When C on O's site with added H near the interface of amorphous Al2O3 on amorphous InGa3Zn2O8 (1.0 Å into the amorphous InGa3Zn2O8 from interface 1) is calculated with DFT-HSE06 (remark: one site in one model; a metastable level; the glass itself may hold the carrier; the passivant doesn't stay bonded at the defect; includes a wider rearrangement of the stack; its depth differs with its charge; this method missed its lab check), the defect level (+2/+1) above EV of a-InGa3Zn2O8 is 2.81 eV.
We ran DFT-HSE06 on tungsten on the gallium site near the interface of a-HfO2 on a-InGa3Zn2O8 (at a depth of 0.9 Å in amorphous InGa3Zn2O8 from interface 2, 4-fold coordinated by O) (remark: one site in one model; the glass itself may hold the carrier; includes a wider rearrangement of the stack; not converged with the cell's size) and found that its defect level (+3/+2) above EV of a-InGa3Zn2O8 is 2.80 eV, its (+3/+2) charge transition level below the CBM of amorphous InGa3Zn2O8 is 0.06 eV, its defect level (+3/+2) above EV of a-HfO2 is 2.71 eV and its (+3/+2) charge transition level below the CBM of amorphous HfO2 is 2.84 eV.